{"formula": "Si₂H₆(ads) → 2 SiH₃(ads) on Mo(110) with 8.9 preadsorbed Cl atoms per nm²", "case": "1.12 nm² cell", "xc": "harmonic transition-state theory on r2SCAN+rVV10//rev-vdW-DF2", "remark": "the same calculation in rev-vdW-DF2 missed its lab check on clean surfaces' barriers; an adsorbed state may be short-lived; the layer rearranges into a higher form than its reference, and a lower one may exist; only an estimate, as no saddle converged", "log10 of the forward rate constant in s⁻¹ (200 °C)": -2.0, "log10 of the forward rate constant in s⁻¹ (300 °C)": 0.1, "log10 of the forward rate constant in s⁻¹ (400 °C)": 1.6}
{"formula": "clean RuAl(110) surface", "case": "surface Ru atom (bonded to 6 Al and 4 Ru, and to Cl of the adsorbate; level with the adsorbate-free surface's top heavy atom; one of 2 alike) beside reacted MoCl5 (split into Cl4Mo (on Al and Ru) and Cl (on Al and Ru)), coverage 1.00 per nm²", "xc": "r2SCAN on r2SCAN+rVV10 geometries", "remark": "other products may be lower", "Bader charge of Ru (ground state) [e]": -1.60, "Bader charge of Ru (with the core hole, counting its charge) [e]": -1.46, "range of the initial-state Ru 3d5/2 shifts over the like atoms (highest less lowest) [eV]": 0.17}
{"formula": "gas-phase dissociation SnMeCl2 → SnMeCl + Cl", "xc": "r2SCAN-D4//ωB97X-D3(BJ)", "remark": "not checked against measurements", "bond dissociation energy at 0 K [eV]": 2.71}
{"formula": "α-cristobalite SiO2(101) with 4.9 Cl per nm²", "case": "full inhibitor layer of aniline (bound by aniline + Cl* → C6H6N* + HCl), 1.63 nm² cell, 4.9 molecules per nm²", "xc": "ωB97M-V//r2SCAN+rVV10", "remark": "r2SCAN+rVV10 missed its lab check on layers' densities and losses; this layer may not form", "mean reaction energy per molecule [eV]": -0.16, "reaction energy of putting back the most weakly held molecule [eV]": -0.31}
{"formula": "N(CH₃)₂ adsorbed on the Si-terminated (112) surface of tetragonal WSi₂", "xc": "rev-vdW-DF2", "remark": "this method missed its lab check", "formation energy (against CH4(g), NH3(g) and H2(g)) [eV]": 0.57}
{"formula": "the reaction Ni(acac)* + O* → Ni(CH3C(O)CHC(CH2)O)* + OH* on Ni(111)", "case": "acac: acetylacetonate", "xc": "harmonic transition-state theory on optB88-vdW//rev-vdW-DF2", "remark": "the same calculation in rev-vdW-DF2 missed its lab check on barriers; the barrier may be too low, as DFT didn't follow the whole path", "log10 of the forward rate constant in s⁻¹ (200 °C, per site at unit coverages)": 3.9, "log10 of the forward rate constant in s⁻¹ (300 °C, per site at unit coverages)": 5.2, "log10 of the forward rate constant in s⁻¹ (400 °C, per site at unit coverages)": 6.2, "log10 of the backward rate constant in s⁻¹ (300 °C, per site at unit coverages)": 5.9}
{"formula": "perovskite CaTiO3", "case": "(001) film at -1% biaxial strain, space group Pm, pseudocubic axes a ≤ b", "xc": "PBEsol", "remark": "not checked against measurements", "lattice constant a [Å]": 3.766, "lattice constant b [Å]": 3.766, "lattice constant c [Å]": 3.843, "volume per formula unit [Å³]": 54.48, "mean bond angle at the anions that join octahedra [degrees]": 153.3, "largest deviation of a cell angle from 90° [degrees]": 1.1}
{"formula": "CH₃C(CH₂)CH₃ adsorbed on the Ir(111) surface", "xc": "detailed balance with unit sticking on rev-vdW-DF2", "remark": "this method missed its lab check on binding energies", "log10 of the desorption rate constant in s⁻¹ (200 °C)": 4.5, "log10 of the desorption rate constant in s⁻¹ (300 °C)": 6.8, "log10 of the desorption rate constant in s⁻¹ (400 °C)": 8.3}
{"formula": "cleavage of the Co(NH₂)–Cl bond in gas-phase CoCl(NH₂)", "xc": "r2SCAN-D4//ωB97X-D3(BJ)", "remark": "not checked against measurements; an electronic state is unsure", "bond dissociation energy at 0 K [eV]": 4.58}
{"formula": "InGaZnO4", "sg": "P2/m", "case": "Se on O's site, Ga and Zn ordered in rows, charge 0, on the O site with 1 Ga at 1.94 Å and 3 In at 2.21 to 2.23 Å, atom: In with 5 O at 2.11 to 2.29 Å and 1 Se at 2.52 Å, 2.5 Å from the defect", "xc": "r2SCAN", "Bader charge of In (ground state) [e]": 1.83, "change in the Bader charge of In (from the perfect crystal) [e]": -0.11}
{"formula": "Si", "case": "substitutional platinum impurity (PtSi), charge +1, 1 unpaired electron", "xc": "HSE06", "remark": "rough, as its electronic state depends on the k-points", "on-site force constant of Pt (softest direction) [eV/Å²]": 12.4, "on-site force constant of Pt (intermediate direction) [eV/Å²]": 12.4, "on-site force constant of Pt (stiffest direction) [eV/Å²]": 14.6}
{"formula": "aqueous conversion of [Fe(C2H5O7P2)(OH)(H2O)3]⁻ (octahedral, sextet, ligand bound by 2 phosphoryl O, protonated at alcohol O and phosphoryl O) to [Fe(C2H5O7P2)(OH)(H2O)2]⁻ (trigonal bipyramidal, sextet, ligand bound by 2 phosphoryl O, protonated at alcohol O and phosphoryl O)", "case": "balanced by liquid water; ligand, in any protonation state: 1-hydroxyethane-1,1-diphosphonate", "xc": "ωB97M-V/SMD//B3LYP-D4 with no outer waters", "remark": "not checked against measurements", "standard Gibbs energy change at 25 °C [kJ/mol]": 10.4}
{"formula": "hydroxylated monoclinic ZrO₂(001) surface with a bridging OH density of 7.5 nm⁻²", "case": "reaction O-H* + Ti(OiPr)4 → O-Ti(OiPr)3* + iPrOH (first ligand exchange), 1.07 nm² cell", "xc": "HSE06-D3(BJ)//r2SCAN+rVV10", "remark": "r2SCAN+rVV10 missed its lab check on barriers", "overall barrier (largest rise from any state to a later one, desorption included) [eV]": 1.32}
{"formula": "HfO₂ in the monoclinic P21/c phase with cation-site fractions of 3.12% Al and 3.12% Gd and a compensating O-site vacancy fraction of 1.56%", "case": "stress-free, one quasi-random Hf30AlGdO63 cell", "xc": "HSE06 on r2SCAN+rVV10 geometries", "remark": "not checked against measurements", "energy relative to the polar Pca21 phase [meV per formula unit]": -62.2}
{"formula": "β-Ga₂O₃:F (C2/m, [F] = 9.5×10²⁰ cm⁻³, on 1.67% of O sites)", "case": "periodic array of neutral dopants, site beside 3 Ga (1 of them tetrahedral), at the undoped r2SCAN lattice, site symmetry m, no spin-orbit coupling", "xc": "TASK on r2SCAN geometries", "remark": "not checked against measurements; another form is close in energy, and other methods may prefer it", "Fermi level above the conduction band edge (undoped host with as many electrons in rigid bands) [eV]": 0.971, "density of states at the Fermi level (undoped host with as many electrons in rigid bands) [per eV per cm³]": 1.8e+21}
{"formula": "gas-phase reaction Co(MeCp)(C2H4)2 + H2 → CoH(C2H4)2 + MeCpH", "xc": "transition-state theory on PBE0-D3(BJ)", "remark": "not checked against measurements; the products need a change of spin; a lower saddle may have been missed; oxidative addition wasn't searched", "log10 of the rate per molecule in s⁻¹ under 100 Pa of the co-reactant (200 °C)": -15.4, "log10 of the rate per molecule in s⁻¹ under 100 Pa of the co-reactant (300 °C)": -11.8, "log10 of the rate per molecule in s⁻¹ under 100 Pa of the co-reactant (400 °C)": -9.3}